{"formula": "La₄PdCuZn₂", "sg": "P6̄m2, hexagonal", "xc": "HSE03", "electronic density of states near the Fermi level (within about 0.2 eV) [states/eV per atom]": 1.026}
{"formula": "Lu₂ScInN", "sg": "P4/mmm, tetragonal", "case": "lattice parameters set to Y₂ScInN values", "xc": "r²SCAN", "compression modulus [GPa]": 81}
{"formula": "MoTiCSi", "sg": "R3m", "xc": "revTPSS", "electronic density of states near the Fermi level (within about 0.2 eV) [states/eV per atom]": 0.762, "average Fermi velocity [10⁵ m/s]": 3.437}
{"formula": "Sr₂Pb₄O₄BrCl₃", "sg": "P1, triclinic", "case": "(001) in-plane biaxial strain of -3%, no out-of-plane cell relaxation", "xc": "rev-vdW-DF2", "electron effective mass m* [m_0]": 0.53}
{"formula": "Cs2CdPb", "sg": "Cmcm", "xc": "GGA-PBEsol", "average volume per atom [Å^3/atom]": 45.4}
{"formula": "MgCu₄Sn", "sg": "F4̄3m, cubic", "case": "-2.25% uniaxial deformation along [001]", "xc": "r²SCAN", "average volume per atom [Å^3/atom]": 14.1}
{"formula": "CdBe₂HgTe₄", "sg": "I4̄2m, tetragonal", "xc": "mTASK", "direction-averaged hole mass mh (harmonic mean) [m_0]": 0.267}
{"formula": "FePt₃Ni₈", "sg": "P2/m, monoclinic", "case": "(100) plane strained biaxially by -3%", "xc": "EAM (force field)", "energy difference ΔE with respect to the unstrained lattice [meV per atom]": 17.06, "average in-plane normal stress (+ tensile, − compressive) [GPa]": -8.184}
{"formula": "V5Se4", "sg": "I4/m", "xc": "GGA-PBEsol", "E_f [eV atom⁻¹]": -0.72}
{"formula": "SrZn2PbTe4", "sg": "P2/m", "xc": "GGA-PBEsol", "E_f [eV atom⁻¹]": -0.53}
{"formula": "CaMoF₆", "sg": "R3̄m, rhombohedral", "case": "lattice parameters set to SrMoF₆ values", "xc": "GGA-PBEsol", "calculated band-gap energy [eV]": 0.00}
{"formula": "MgZn₅S₆", "sg": "C222, orthorhombic", "xc": "HSE", "calculated band-gap energy [eV]": 3.60}
{"formula": "NdCuIn₃", "sg": "I4mm, tetragonal", "xc": "PET-OMat-S (machine-learned potential)", "average volume per atom [Å^3/atom]": 23.9}
{"formula": "FeV2TeS5", "sg": "Cm", "xc": "rVV10", "E_f [eV atom⁻¹]": -0.62}
{"formula": "Ru₅Rh₃", "sg": "Im3̄m, cubic", "xc": "GGA-PBEsol", "lowest Γ-point phonon frequency excluding acoustic modes (imaginary reported as negative) [cm-1]": -231.4}
{"formula": "Pb₂SeTe", "sg": "P3̄m1, trigonal", "xc": "r²SCAN", "theoretical density [g/cc]": 6.500, "mean distance to the closest neighbouring atom [Å]": 3.076, "a [Å]": 5.352, "c-axis lattice parameter [Å]": 25.58, "average distance from the Pb site to its 4 nearest neighbors [Å]": 3.102}